HoAu2Si2 (I4/mmm): calculated and measured properties

Lattice constant a. Calculations give 4.235 Å with PBEsol. Measurements give 4.224 Å (ThCr2Si2 type, X-ray powder diffraction).

Lattice constant c. Calculations give 10.1 Å with PBEsol. Experiment gives 10.12 Å (ThCr2Si2 type, X-ray powder diffraction).